Calculated properties

zinc-blende AlAs [F-43m], (110) surface, 12.2 Å film
functional: vdW-DF-C09
remark: doubtful: it includes the strain energy of another functional's geometry
specific surface energy: 1.0 J m-2